Simulation summary

Formula, Symmetry, System, Theory, Remark, Result, measured
ordered Na0.75Li0.25I, "R-3m, #166", "(10-10) face, 3.9 Å film", GGA-PBE, -, E_vac − E_CBM 2.63 eV, -
Hg2MgSeTe2, I-4m2, "(100) surface, 4.6 Å film", rSCAN, -, theoretical VBM–CBM gap 1.46 eV, -
Ni2SiGe, Pmc21, "(010) surface, 5.6 Å film", GGA-PBEsol, -, mean nearest-neighbor separation 2.263 Å; separation of the film's two opposite outermost atomic planes 4.159 Å; smallest interatomic separation 2.223 Å, -
cubic boron antimonide, -, "(110) face, 5.5 Å film", PET-OMAD-S (machine-learned potential), -, E_surf 1.27 J m⁻², -
SnTiPbBaO6, "Pm, #6", -, GGA-PBE, -, E_form -2.21 eV/atom, -
Ag3Cd, P63/mmc, "(0001) surface, 7.2 Å film", r²SCAN, -, workfunction 4.45 eV, -
TaZrHf2Se8, "C2/m, #12", "ultrathin sheet, 2 layers", PBE+D3(BJ), -, mean nearest-neighbor separation 2.637 Å; distance between the outermost atomic planes 9.385 Å; average spacing between neighboring layers 6.096 Å, -
ordered Mg0.5Zn0.5Te, "P3m1, #156", "(11-20) face, 4.5 Å film", GGA-PBE, -, mean nearest-neighbor separation 2.655 Å; separation of the film's two opposite outermost atomic planes 2.838 Å; smallest interatomic separation 2.599 Å, -
HfGeSi4N8, "Pm, #6", -, MACE-MPA-0 (machine-learned potential), -, VRH shear modulus G 72.11 GPa; Young's modulus (Voigt–Reuss–Hill average) 192.3 GPa; highest Γ-point phonon frequency of the simulation cell 956.1 cm^-1; VRH Poisson's ratio 0.333; polycrystalline longitudinal elastic wave velocity v_l 7.786 km/s; polycrystalline transverse sound velocity 3.893 km/s, -
rock salt sodium chloride, "Fm-3m, #225", "(110) face, 9.9 Å film", GGA-PBE, doubtful: it includes the strain energy of another functional's geometry, E_surf 0.32 J m⁻², NaCl (Fm-3m): surface energy = 0.3 J/m² (single crystal)
HfSSe, "Cm, #8", -, HSE06@PBE, -, theoretical VBM–CBM gap 1.29 eV, -
hexagonal tantalum disilicide, -, "(0001) face, 8.7 Å film", GGA-PBEsol, -, E_surf 2.60 J m⁻², -
Al2AsSb, R3m, -, PET-MAD-S 1.6+D3(BJ) (machine-learned potential), -, E_form -0.37 eV/atom, -
titanium dioxide, "P42/nmc, #137", -, GGA-PBE, -, cell parameter a 3.394 Å; lattice constant c 5.314 Å; ρ_calc 4.333 g/cm³; mean nearest-neighbor separation 1.895 Å; average distance from Ti to its 4 nearest neighbors 1.895 Å, "TiO2 (rutile, P42/mnm): density = 4.25 g/cm³ (from X-ray cell)"
Al4N3P, "Pm, #6", "neutral Al vacancy (V(Al)) (site 1 of 4), under +1.5% of biaxial strain in the (001) plane (on the ordered crystal's own axes), 32-atom cell, from the pure elements", GGA-PBE, -, E_form 2.96 eV, -
In2Cu3Ag3, "Pmm2, #25", -, PW91, -, average DOS within approximately ±0.4 eV of the Fermi level 0.302 states/eV per atom, -
MgGe2Br6, "P-3m1, #164", "neutral Ge vacancy (V(Ge)), 36-atom cell", rVV10, -, theoretical widest gap in the density of states around E_F 1.677 eV; theoretical gap between the highest occupied and lowest unoccupied levels 0.160 eV, -
GaRu2P, "P21, #4", "(100) face, 9.4 Å film", PET-OMat-S (machine-learned potential), -, E_surf 1.84 J m⁻², -
MgCdZnO3, P3m1, "(11-20) surface, 10.1 Å film", HSE06@PBE, -, theoretical minimum direct band gap 2.509 eV, -
Ga3AsSb2, "P3m1, #156", "(11-20) face, 6.3 Å film", GGA-PBE, doubtful: it includes the strain energy of another functional's geometry, E_surf 0.48 J m⁻², -
fully lithiated graphite (LiC6), -, "(10-10) face, 7.5 Å film", GGA-PBEsol, -, average DOS within approximately ±0.2 eV of the Fermi level 0.310 states/eV per atom, -
CdK4P2, "R-3m, #166", "neutral K vacancy (V(K)) (10-fold site), 28-atom cell", r²SCAN, -, net spin magnetization integrated over the cell 0.999 μB; highest spin magnetic moment among all atomic sites 0.074 μB, -
Mg4CaO5, "R-3m, #166", "neutral antisite Ca on the Mg sublattice (Ca(Mg)) (site 2 of 2), 40-atom cell", GGA-PBEsol, -, theoretical widest gap in the density of states around E_F 4.243 eV; theoretical gap between the highest occupied and lowest unoccupied levels 4.243 eV, -
B3 aluminum phosphide, -, "neutral Al vacancy (V(Al)), 54-atom cell", B3LYP, "doubtful: the step to a band edge, which was taken from another method's bands, may not hold here", theoretical widest gap in the density of states around E_F 1.430 eV; theoretical gap between the highest occupied and lowest unoccupied levels 1.430 eV, "undoped AlP (F-43m): band gap = 2.45 eV (300 K, indirect)"
GaTlCo4Mn2, "R-3m, #166", "Li incorporated on the Mn sublattice (Li(Mn)), 1 in 8", GGA-PBE, doubtful, average DOS within approximately ±0.4 eV of the Fermi level 0.871 states/eV per atom; spin polarization around the Fermi energy 13.43 %, -
Ni2Fe3, "P4/mmm, #123", -, GGA-PBE, -, average DOS within approximately ±0.4 eV of the Fermi level 0.796 states/eV per atom; spin polarization around the Fermi energy -21.18 %; highest spin magnetic moment among all atomic sites 2.564 μB, "Fe0.6Ni0.4 (alloy, Fm-3m): ordered moment = 2.44 μB (polycrystal, for Fe, 298 K, disordered, neutron scattering)"
Ni2CoFeB4, "Pm, #6", "neutral antisite Ni on the B sublattice (Ni(B)) (site 3 of 4), 32-atom cell, from the pure elements", r²SCAN, -, E_form 2.88 eV, -
In2SeS, P-3m1, "sheet, 1 layer", PBE+D3(BJ), -, cleavage energy 0.30 J m⁻², -
1T-VS2, P-3m1, "sheet, 2 layers", rev-vdW-DF2, -, average DOS within approximately ±0.2 eV of the Fermi level 0.734 states/eV per atom, -
AlMnBi2O6, "R3, #146", -, HSEsol, -, highest spin magnetic moment among all atomic sites 3.444 μB, -
Ti2CN, "P4/mmm, #123", "(110) face, 6.4 Å film", GGA-PBEsol, -, average DOS within approximately ±0.2 eV of the Fermi level 0.310 states/eV per atom, -
CsRbZrCl6, F-43m, "neutral Rb vacancy, 36-atom cell, from the pure elements", PET-OMat-S (machine-learned potential), -, E_form 3.72 eV, -